Calculated properties

[HSE] hexagonal ordered LaZn1.5Cd0.5 (P-6m2, No. 187) (remark: doubtful: the cell and its end members may not have kept one structure): ΔE_mix vs. P6/mmm LaCd2 and P6/mmm LaZn2 = 16.51 meV atom⁻¹
[HISS] hexagonal CdLaZn (P6_3/mmc, No. 194) (remark: doubtful: the cell and its end members may not have kept one structure): ΔE_mix vs. P6/mmm LaCd2 and P6/mmm LaZn2 = 19.64 meV atom⁻¹